formula & case & theory & remark & initial-state ΔBE(Ga 1s) vs. the Ga mean in the defect-free film [eV] & change in the atom's initial-state Ga 1s binding energy on introducing the defect [eV] \\
\hline
amorphous In-Ga oxide (In:Ga = 1:5) & Ga atom (neighbours O at 1.85, 1.92, 1.92 and 2.04 Å; H at 1.71 Å; nearest metal Ga at 2.91 Å; 1.71 Å from the defect) at interstitial H (charge -1; as H on metal; nearest metals Ga at 1.7 Å, In at 1.8 Å, Ga at 2.3 Å, In at 2.8 Å and Ga at 3.6 Å) & r2SCAN meta-GGA & not checked against measurements; a learned potential made the glass; usually not the lowest form at this charge; without the cell's charged background, about 0.2 eV higher per unit of positive charge; with the core hole its sign may differ & 0.47 & 0.00 \\
amorphous indium gallium zinc oxide with an atomic ratio of In:Ga:Zn = 1:4:1 & Ga atom (bonded to 4 O; 3.98 Å from the defect) at an O vacancy (charge +2; the missing O was bonded to 2 Ga and 1 Zn; nearest metals Ga at 1.6 Å, Ga at 2.4 Å, Zn at 2.7 Å, Ga at 3.0 Å and Ga at 3.5 Å) & r2SCAN meta-GGA & not checked against measurements; a learned potential made the glass; includes a lasting rearrangement of the glass; without the cell's charged background, about 0.2 eV higher per unit of positive charge; with the core hole its sign may differ & 0.17 & -0.02 \\
amorphous In-Ga oxide (In:Ga = 1:2) & Ga atom (bonded to 4 O; 2.22 Å from the defect) at interstitial H (charge -1; as H on metal; nearest metals Ga at 1.6 Å, Ga at 2.2 Å, Ga at 2.6 Å, In at 2.8 Å and Ga at 3.1 Å) & r2SCAN meta-GGA & not checked against measurements; a learned potential made the glass; usually not the lowest form at this charge; without the cell's charged background, about 0.2 eV higher per unit of positive charge; with the core hole its sign may differ & -0.31 & -0.03 \\
amorphous gallium-zinc oxide (5:1 Ga:Zn) & Ga atom (bonded to 4 O; 3.44 Å from the defect) at interstitial H (charge -1; as a hydroxyl; nearest metals Ga at 2.4 Å, Ga at 2.6 Å, Zn at 2.7 Å, Ga at 3.0 Å and Ga at 3.2 Å) & r2SCAN meta-GGA & not checked against measurements; a learned potential made the glass; metals trap two of the electrons; includes a lasting rearrangement of the glass; without the cell's charged background, about 0.2 eV higher per unit of positive charge; with the core hole its sign may differ & -0.09 & -0.14 \\
amorphous In-Ga-Zn oxide (In:Ga:Zn = 3:2:1) & Ga atom (bonded to 5 O; 3.15 Å from the defect) at interstitial H (charge +1; as a hydroxyl; nearest metals Ga at 2.4 Å, In at 2.6 Å, Ga at 2.7 Å, Ga at 3.1 Å and Ga at 3.2 Å) & r2SCAN meta-GGA & not checked against measurements; a learned potential made the glass; includes a lasting rearrangement of the glass; without the cell's charged background, about 0.2 eV higher per unit of positive charge; with the core hole its sign may differ & 0.39 & 0.12 \\
amorphous Ga2O3 & Ga atom (bonded to 4 O and 1 H; to 4 O without the defect; 1.85 Å from the defect) at interstitial H (charge -1; as H on metal; nearest metals Ga at 1.6 Å, Ga at 1.8 Å, Ga at 2.8 Å, Ga at 2.8 Å and Ga at 3.0 Å) & r2SCAN meta-GGA & not checked against measurements; a learned potential made the glass; usually not the lowest form at this charge; includes a lasting rearrangement of the glass; without the cell's charged background, about 0.2 eV higher per unit of positive charge; with the core hole its sign may differ & 0.06 & 0.38 \\
amorphous gallium-zinc oxide (2:1 Ga:Zn) & Ga atom (bonded to 4 O; 3.81 Å from the defect) at an O vacancy holding one H (charge +1; as H on metal; the missing O was bonded to 2 Ga and 1 Zn; nearest metals Ga at 1.8 Å, Zn at 2.1 Å, Ga at 2.7 Å, Ga at 3.6 Å and Ga at 3.6 Å) & r2SCAN meta-GGA & not checked against measurements; a learned potential made the glass; without the cell's charged background, about 0.2 eV higher per unit of positive charge; with the core hole its sign may differ & -0.23 & 0.12 \\